According to hybrid DFT (HSE06), O on P's site next to interstitial H in zinc-blende InP [F-43m] (charge +1, spin 1/2, about C3v symmetry, nucleus: P with 4 In at 2.54 to 2.56 Å, 3.98 Å from the atom with the most spin, mean of 3 alike) (remark: this charge is never the stable one; the isotropic part lacks core polarization) has a ³¹P principal hyperfine coupling constant (smallest in magnitude) of 43.8 MHz, a ³¹P principal hyperfine coupling constant (intermediate in magnitude) of 46.3 MHz and a largest-magnitude principal value of the ³¹P hyperfine tensor of 98.2 MHz.